Computed values

Within r2SCAN, Mg2Be4CO4 (#139) (temperature: 300) is found to have a max. principal κ_L (300 K, BTE, r2SCAN) of 36.29 W m-1 K-1, a r2SCAN-BTE orientationally averaged lattice thermal conductivity at room temperature in the isotopically pure limit of 28.78 W m-1 K-1, a r2SCAN BTE 4ph share of heat-carrying phonon scattering at room temperature of 7.4 %, a MFP below which phonons contribute 50% of κ_lat at room temperature (r²SCAN, BTE) of 38.3 nm, an aa component of the lattice thermal conductivity tensor at room temperature (BTE with r2SCAN force constants) of 36.29 W m-1 K-1 and a lattice thermal conductivity along the b axis at room temperature (BTE, r2SCAN) of 36.29 W m-1 K-1.
Mn2Ge (#194) was studied in r2SCAN, where its modulus of elasticity in shear equals 45 GPa and its tensile modulus equals 115 GPa.
mercury(II) metavanadate (HgV2O6) (#12) was studied in r2SCAN, where its r2SCAN-calculated ε_inf equals 5.71.
IrCdBi (#216) was studied in Meep, on r²SCAN+rVV10, where its wire-grid PER at 248 nm equals 26.2 dB and its 248 nm transmittance as a wire-grid polarizer equals 45 %.
Within phonons alone in r²SCAN, at 300 K, CsRbCl (#160) (spin-orbit: if heavy) is found to have a phonon-limited electrical resistivity at room temperature (r2SCAN, including any spin-orbit correction) of 12.94 uOhm cm and an electronic mean free path ℓ at room temperature from r²SCAN, with any spin–orbit coupling correction included of 46.2 nm.
AlSb (F-43m) was studied in Boltzmann equation in r²SCAN+rVV10, where its Wigner coherence term as a fraction of the total lattice thermal conductivity at room temperature (r2SCAN, Boltzmann transport) equals 1.00 %, its κ_ph anisotropy ratio (max/min, 300 K, r2SCAN-BTE) equals 1.00, its lattice thermal conductivity along the least conductive direction at room temperature (BTE, r2SCAN) equals 56.28 W m-1 K-1, its average phonon linewidth-to-frequency ratio at room temperature from the Boltzmann transport equation with r2SCAN equals 0.20 %, its Tr(κ_L)/3 at room temperature from DFT (r2SCAN) and the Boltzmann transport equation equals 56.28 W m-1 K-1 and its average lattice thermal conductivity at room temperature for a grain size of 20 nm (r2SCAN+rVV10) equals 6.3 W m-1 K-1. Experiment gives it a thermal conductivity of 60 W/(m K) (sphalerite, 300 K).
Within r²SCAN+rVV10, a (001)-oriented surface of AgTiO(AsO4) (#33) (remark: may be polar) is found to have a surface energy of 1.1 J m-2.
Within r²SCANh, TiGeO3 (#148) is found to have an atomic volume of 15 A^3/atom.